When the initial uptake of HfCl4 after the inhibitor butylphosphonic acid (100 Pa; a layer with a one-molecule gap in each cell wherever it stays) on pair of bare Cu(111) and, as its reference, amorphous HfO2 with 6.7 OH/nm² (precursor at 10 Pa) is calculated with transition-state theory on rev-vdW-DF2//r²SCAN+rVV10 (no better than guessing on published processes) (remark: this method missed its lab check on sticking probabilities; first steps on ideal surfaces, not a film's selectivity; one patch of a glass that a learned potential made; this approach missed its lab check on selectivity; uptake on Cu(111) is rough; uptake on HfO2 may be too high), the log10 of the ratio of the uptake rate on Cu(111) to that on HfO2 at 150 °C is -13.9, the log10 of the ratio of the uptake rate on Cu(111) to that on HfO2 at 250 °C is -12.1 and the log10 of the ratio of the uptake rate on Cu(111) to that on HfO2 at 350 °C is -10.9.